Computed values

A (110)-oriented surface of CuRhSnS4 [Imma, No. 74] (terminated by half a layer of Cu, with S beneath, from the bulk band edges) was studied in HSE06, where its conduction band minimum below the vacuum level equals 4.48 eV.